First-principles data

* amorphous Pb45Nb27Hf20Bi8 oxide: r²SCAN+rVV10 (remark: a learned potential made the glass) constant-volume specific heat (harmonic approximation, 500 K) 0.307 J/g·K, constant-volume specific heat (harmonic approximation, 600 K) 0.315 J/g·K
* non-crystalline Ge50Se50: r²SCAN+rVV10 (remark: a learned potential made the glass) constant-volume specific heat (harmonic approximation, 500 K) 0.323 J/g·K, constant-volume specific heat (harmonic approximation, 600 K) 0.325 J/g·K